formula & symmetry & system & functional & remark & electron affinity (EA) [eV] \\
\hline
tetragonal SnPb4Te5(100) surface & I4/mmm & 9.1 Å thick film & HSE03 & - & 3.76 \\
monoclinic AgLaSrSe3(100) surface & P21/m & 15.3 Å thick film & GGA-PBEsol & - & 3.99 \\
monoclinic Pt2MnSe6 & C2/m & free-standing 2D crystal, 1 monolayer & LDA & - & 5.06 \\
As2O3 & - & neutral oxygen-site vacancy (V_O) (site 1 of 3) in a sheet, cell size N_atoms = 20 & HSE12 & - & 1.91 \\
In2Ga2AlN5 & C2 & (100) surface, 3.7 Å film & MS1 & - & 3.76 \\
orthorhombic SnAg2Te3(110) surface & Cmc21 & 20.2 Å thick film & r²SCAN & - & 4.52 \\
tetragonal PdCa2H4(100) surface & I4/mmm & 7.0 Å thick film & HSEsol & - & 3.22 \\
In5P2As2Sb & Cm & (010) surface, 6.5 Å film & HSE & - & 4.31 \\
tetragonal Zn2SrAs2(101) surface & I4/mmm & 11.5 Å thick film & GGA-PBEsol & - & 3.91 \\
Sb3AsS6 & - & tellurium replacing sulfur (Te_S) (site 4 of 6) in a sheet, substituted fraction x = 1/18 & TASK & - & 3.77 \\
Ga6P2As3Sb & Cm & (010) surface, 6.0 Å film & LDA & - & 4.66 \\
orthorhombic Na2KP(100) surface & Pmmn & 9.8 Å thick film & PBEsol+D3(BJ) & - & 2.30 \\
Fe2P2O7 & - & (010)-oriented film, thickness of about 12 Å, with substitution of the outermost Fe by Cr & HISS & - & 1.96 \\
monoclinic Al2GaPSb2(010) surface & Cm & 10.5 Å thick film & WC & - & 4.33 \\
monoclinic Sn2CdPbTe4(010) surface & C2/m & 8.8 Å thick film & r²SCAN & - & 4.09 \\
monoclinic Sr2P2O7(110) surface & C2/m & 17.0 Å thick film & HSE12s & - & 0.93 \\
monoclinic HgCu2GeS3Te(010) surface & Cm & 11.9 Å thick film & BEEF-vdW & - & 4.96 \\
Zn2NBr & Pna21 & (100) surface, 12.4 Å film & HISS+SOC & - & 3.37 \\
tetragonal AlAgMg2Se4(100) surface & I-42m & 11.9 Å thick film & HSEsol & - & 4.57 \\
Al2BAs3 & Imm2 & (100) surface, 11.2 Å film & r²SCAN & - & 4.27 \\
monoclinic TaFeSr2O6(010) surface & P21/c & 5.6 Å thick film & HSE & not the ground state & 1.77 \\
cubic K2GeF6(111) surface & Fm-3m & 14.2 Å thick film & HSE & - & 1.09 \\
orthorhombic SrAs(100) surface & Immm & 13.7 Å thick film & r²SCAN & - & 2.64 \\
RbHgBiBr6 & P312 & (11-20) surface, 3.7 Å film & LDA & - & 3.57 \\
MoGe2O6 & C2/c & (001) surface, 10.6 Å film & HSE & - & 4.64 \\
rhombohedral SnCd2Pb2Se5(010) surface & R-3m & 8.4 Å thick film & HSEsol & - & 3.59 \\
monoclinic RuSr3C4(010) surface & C2/m & 7.5 Å thick film & GGA-PBEsol & - & 1.03 \\
B4 MgS(11-20) surface & - & 18.1 Å thick film & HSE & - & 2.66 \\
PtSnHfS6 & - & free-standing 2D crystal & HSE12 & - & 4.56 \\
LaCrS3 & Pnma & (001) surface, 13.0 Å film & HISS & - & 3.89 \\
wurtzite-derived TiZnN2(010) surface & - & 9.7 Å thick film & GGA-PBEsol & - & 2.68 \\
InGa2Te3 & - & sheet & HSE03 & - & 3.33 \\